Calculated properties

At the r2SCAN+rVV10 level, substitutional N on the O site (site 2 of 4) in CdSn5O6 (No. 25) (16.7% N-doped) shows a density of states within about 0.4 eV of the Fermi level of 0.130 states/eV per atom.

According to DFT (LDA), SnCuO2 (P4mm) (remark: doubtful: it relaxed to a cell whose proportions differ from the given one's by over 8%) has an energy of formation of -1.00 eV per atom.

According to DFT (LDA), Si2CGe (No. 156) has a volume of 14.9 Å³ per atom.

According to DFT-r2SCAN, a neutral H interstitial in Ga2CS (R3m) (28-atom cell, from the pure elements) (remark: doubtful: it includes the strain energy of another functional's geometry) has a defect formation energy of 0.94 eV.

At the DFT-PBE level, the (100) surface of Fe2InSb (P21) (10.0 Å film) shows a density of states within about 0.2 eV of the Fermi level of 0.738 states/eV per atom, a spin polarisation near the Fermi level of -35.43 % and a largest spin moment on one atom of 2.363 μB.

When Nb2O5 (phase not stated) is measured, the electron affinity is 4.25 eV (from conduction band minimum versus vacuum). At the DFT-r2SCAN level, niobia(010) surface (No. 59) (6.4 Å thick) shows an electron affinity of 3.77 eV.

At the HSE06@PBE level, a freestanding sheet of SnGeSe2 (No. 11) (thickness of 2 layers) shows an electron affinity of 3.85 eV.

At the PBE+D3(BJ) level, a freestanding sheet of LiBiCl4 (No. 12) (layer count 1) shows a cleavage energy of 0.18 J/m².